Simulation summary

DFT-LDA gives Mg2ScTaO6 (R3) a computed lowest direct band-gap energy E_dir of 4.456 eV.
PET-OMat-S (machine-learned potential) predicts that intermetallic ScNiCuZn (No. 216) has a longitudinal wave velocity of the polycrystalline aggregate of 4.683 km s⁻¹, a S-wave velocity of the polycrystalline material of 2.020 km s⁻¹ and a ΘD (elastic) of 280.1 K.